hydroxylated monoclinic ZrO2(-111) with 4.5 bridging OH nm⁻², reaction O-H* + Mo(NtBu)2(NMe2)2 → O-Mo(NtBu)2(NMe2)* + HNMe2 (Mo(NtBu)2(NMe2)2 = bis(tert-butylimido)bis(dimethylamido)molybdenum), 1.33 nm² supercell by r²SCAN+rVV10 → transition-state Bader charge of the reacting H atom 0.56 e, transition-state Bader charge of the reacting Mo atom 2.29 e, transition-state Bader charge of the reacting N atom -1.16 e
gas-phase ion-pair formation e⁻ + C6H5F → C6H4F⁺ (SMILES Fc1[c]cccc1) + H⁻ + e⁻, parent molecule: fluorobenzene by B2GP-PLYP-D3(BJ)//ωB97X-D3(BJ) (remark: not checked against measurements) → thermodynamic threshold (T = 0 K) 13.33 eV